DFT results

In$_{2}$SeS (P4/nmm), 2 + 2 superlattice
functional: DFT-HSE06
energy of formation: -0.44 eV/atom

Zr2V2GeSi (P4mm)
functional: DFT-r2SCAN
energy of formation: -0.79 eV/atom